Computed values

## La4O in Pm-3m, -0.8% biaxial strain in the (110) plane
DFT-PBEsol results
wavenumber of the lowest-lying optical phonon at the Brillouin zone centre (negative if imaginary): 77.72 1/cm

## VCr2 in Fd-3m
SevenNet-l3i5 (machine-learned potential) results
wavenumber of the lowest-lying optical phonon at the Brillouin zone centre (negative if imaginary): 167.6 1/cm

## scheelite-type lanthanum arsenate
DFT-r2SCAN results
wavenumber of the lowest-lying optical phonon at the Brillouin zone centre (negative if imaginary): 111.9 1/cm
direction-averaged optical dielectric constant: 3.729
mean long-wavelength refractive index: 1.931
birefringence (n_e − n_o): -0.016

## hafnon (hafnium orthosilicate), +3% biaxial strain in the (001) plane
DFT-r2SCAN results
wavenumber of the lowest-lying optical phonon at the Brillouin zone centre (negative if imaginary): 154.2 1/cm
direction-averaged optical dielectric constant: 3.679
mean long-wavelength refractive index: 1.918
birefringence (n_e − n_o): 0.073
lab value: unstrained HfSiO4 (phase not stated): electronic permittivity = 3.8

## ordered CrS1.5Se0.5 in P3m1
r²SCAN+D3(BJ) results
wavenumber of the lowest-lying optical phonon at the Brillouin zone centre (negative if imaginary): 24.33 1/cm

## In3Al3Sb2As4 in P3m1, at 4 GPa
DFT-PBEsol results
wavenumber of the lowest-lying optical phonon at the Brillouin zone centre (negative if imaginary): 26.57 1/cm

## SnPb2SiO8 in C2/m
DFT-r2SCAN results
wavenumber of the lowest-lying optical phonon at the Brillouin zone centre (negative if imaginary): 68.37 1/cm
average κ_L at room temperature: 10.83 W/(m·K)
isotropic average of the lattice thermal conductivity tensor at room temperature in the absence of isotopic disorder: 10.88 W/(m·K)

## InB3As2Sb2 in P-4m2
PET-MAD-S 1.6 (machine-learned potential) results
wavenumber of the lowest-lying optical phonon at the Brillouin zone centre (negative if imaginary): 68.32 1/cm